{"compound": "La4Rh3 contact on diamond(110)", "method": "r2SCAN with HSE06 band edges", "remark": "this method failed its lab check", "electron barrier [eV]": 3.91, "hole barrier [eV]": 1.39}